{"formula": "calcium digermanide (101)", "sg": "I41/amd", "xc": "GGA-PBEsol", "E_vac − E_F [eV]": 2.98}